Within r2SCAN on HSE06 geometries, the point defect Mn(Si) in c-Si (charge -2, spin 5/2, about Td symmetry, nucleus: Mn with 4 Si at 2.43 to 2.44 Å, part of the defect and with the most spin) (remark: transition-metal guests' couplings missed their lab check; the orbital term is left out, and may be large) is found to have an isotropic hyperfine constant a of ⁵⁵Mn of 2.51 MHz and a ⁵⁵Mn dipolar HFC constant (A∥ − A_iso)/2 of 0.00 MHz. Within r2SCAN on HSE06 geometries, the point defect Mn(Hf) in monoclinic HfO₂ (charge 0, spin 3/2, about C1 symmetry, nucleus: Mn with 6 O at 1.84 to 2.16 Å, part of the defect and with the most spin) (remark: transition-metal guests' couplings missed their lab check; the orbital term is left out, and may be large) is found to have an isotropic hyperfine constant a of ⁵⁵Mn of -110 MHz and a ⁵⁵Mn dipolar HFC constant (A∥ − A_iso)/2 of 4.73 MHz.